Calculated properties

Calculations on Na₆Th₇GeF₃₀ [R3̄] with DFT (r2SCAN) yield a theoretical minimum direct band gap of 2.34 eV.

With hybrid DFT (HSE06), we obtain for LaAs₃O₉ [C222₁] a theoretical minimum direct band gap of 5.23 eV and a theoretical Eg (with SOC) of 5.23 eV.

With hybrid DFT (HSE06), we obtain for LiAl₇O₂N₆ [P2/m] a theoretical minimum direct band gap of 5.34 eV.

Calculations on La₂AgSbO₆ [P2₁/c] with hybrid DFT (HSE06) yield a theoretical minimum direct band gap of 3.51 eV and a theoretical Eg (with SOC) of 3.47 eV.